Task: estimate the LAK on r2SCAN geometries result for an O atom (bonded to 2 In and 2 Zn; 3.67 Å from the defect) at an O vacancy holding one H (charge -1; as H on metal; the missing O was bonded to 3 In; nearest metals In at 1.6 Å, In at 2.1 Å, In at 2.2 Å, Ga at 2.9 Å and Ga at 3.5 Å) in amorphous InGaZnO4 (cooled at 3 K/ps) (remark: such values missed their lab check; a learned potential made the glass; metals trap two of the electrons, and in HSE06 such forms are almost never as stable as charge +1; the sign means little, as η is near 1).
Answer: quadrupole coupling C_Q of ¹⁷O -1.67 MHz